DFT results

r2SCAN predicts that AuCsMgS2 [Cmme, No. 67] has an energy of formation of -1.24 eV per atom.
rVV10 predicts that ordered PtSe0.75S1.25 [P3m1, No. 156] has an energy of formation of -0.42 eV per atom.